DFT results

- Pm-3m LaAlO3(100) on I41/a CaMoO4(001): r²SCAN+rVV10 work of separation (WoS) 1.54 J/m^2, minimum atom–atom distance between film and substrate 1.95 Å, dipole potential step across the interface -0.354 eV
- C2/c Ta2O5(111) on R-3m RbLuO2(10-14): r²SCAN+rVV10 work of separation (WoS) 1.44 J/m^2, minimum atom–atom distance between film and substrate 1.91 Å, dipole potential step across the interface 2.30 eV
- film of osmium (0001) on lithium hydride (100), fit 2: r²SCAN+rVV10 (remark: this method failed a lab check: work of separation) work of separation (WoS) 1.81 J/m^2
- calcium fluoride (111) (fluorite structure) with a calcium (111) overlayer: r²SCAN+rVV10 with HSE06 band edges Schottky barrier to the conduction band 1.69 eV
- monoclinic Co2 Ga7 Mg3 (space group C2/c, no. 15): r2SCAN heat of formation -0.2 eV per atom
- rhombohedral C2 Hf1 Ta1 (space group R$\bar{3}$m, no. 166), temperature: 1800, phases: crystal: r2SCAN crystal volume V at T = 1800 K from ab initio MD 12.22 Å3/atom
- C2/c Nb2O5(100) on Pnma LaRhO3(110): r²SCAN+rVV10 with HSE06 band edges E$_v$(Nb$_2$O$_5$) - E$_v$(LaRhO$_3$) -1.26 eV, E$_c$(Nb$_2$O$_5$) - E$_c$(LaRhO$_3$) 0.697 eV
- Fm-3m Pt(100) on Pm-3m SrMnO3(100): r²SCAN+rVV10 minimum atom–atom distance between film and substrate 2.08 Å, dipole potential step across the interface -0.454 eV